Computed values

Ba<sub>2</sub>SrSb<sub>2</sub> (P-3m1, No. 164) by r2SCAN+rVV10 => rms displacement at 298 K (Ba, c) 0.138 Å, rms displacement at 298 K (Ba, perpendicular to c) 0.127 Å, rms displacement at 298 K (Sr, c) 0.149 Å, rms displacement at 298 K (Sr, perpendicular to c) 0.152 Å, rms displacement at 298 K (Sb, c) 0.120 Å, rms displacement at 298 K (Sb, perpendicular to c) 0.123 Å
BaCu<sub>2</sub>Te<sub>2</sub> (Pnma, No. 62) by r2SCAN+rVV10 => rms displacement at 298 K (Ba, a) 0.118 Å, rms displacement at 298 K (Ba, b) 0.100 Å, rms displacement at 298 K (Ba, c) 0.101 Å, rms displacement at 298 K (Cu, a) 0.144 Å, rms displacement at 298 K (Cu, b) 0.143 Å, rms displacement at 298 K (Cu, c) 0.133 Å
monoclinic wolframite-type CuWO<sub>4</sub> by DFT (r2SCAN) => rms displacement at 298 K (O, a) 0.081 Å, rms displacement at 298 K (O, b) 0.077 Å, rms displacement at 298 K (O, c) 0.083 Å
ScIn<sub>2</sub>VO<sub>6</sub> (R3, No. 146) by r2SCAN+U => rms displacement at 298 K (Sc, c) 0.069 Å, rms displacement at 298 K (Sc, perpendicular to c) 0.066 Å, rms displacement at 298 K (In, c) 0.072 Å, rms displacement at 298 K (In, perpendicular to c) 0.065 Å, rms displacement at 298 K (V, c) 0.065 Å, rms displacement at 298 K (V, perpendicular to c) 0.061 Å
FeCoAl<sub>12</sub> (Amm2, No. 38) by DFT (r2SCAN) => rms displacement at 298 K (Fe, a) 0.068 Å, rms displacement at 298 K (Fe, b) 0.068 Å, rms displacement at 298 K (Fe, c) 0.063 Å, rms displacement at 298 K (Co, a) 0.071 Å, rms displacement at 298 K (Co, b) 0.072 Å, rms displacement at 298 K (Co, c) 0.068 Å
InAsO<sub>4</sub> (I4<sub>1</sub>/amd, No. 141) by DFT (r2SCAN) => rms displacement at 298 K (In, c) 0.065 Å, rms displacement at 298 K (In, perpendicular to c) 0.070 Å, rms displacement at 298 K (As, c) 0.054 Å, rms displacement at 298 K (As, perpendicular to c) 0.069 Å, rms displacement at 298 K (O, c) 0.079 Å, rms displacement at 298 K (O, perpendicular to c) 0.102 Å
ordered Mg<sub>0.5</sub>Zn<sub>0.5</sub>O (P3m1, No. 156) by DFT (r2SCAN) => rms displacement at 298 K (Mg, c) 0.087 Å, rms displacement at 298 K (Mg, perpendicular to c) 0.075 Å, rms displacement at 298 K (Zn, c) 0.083 Å, rms displacement at 298 K (Zn, perpendicular to c) 0.083 Å, rms displacement at 298 K (O, c) 0.084 Å, rms displacement at 298 K (O, perpendicular to c) 0.079 Å
Mg<sub>2</sub>HgZnSe<sub>4</sub> (I-42m, No. 121) by r2SCAN+rVV10 => rms displacement at 298 K (Mg, c) 0.127 Å, rms displacement at 298 K (Mg, perpendicular to c) 0.127 Å, rms displacement at 298 K (Hg, c) 0.176 Å, rms displacement at 298 K (Hg, perpendicular to c) 0.151 Å, rms displacement at 298 K (Zn, c) 0.128 Å, rms displacement at 298 K (Zn, perpendicular to c) 0.126 Å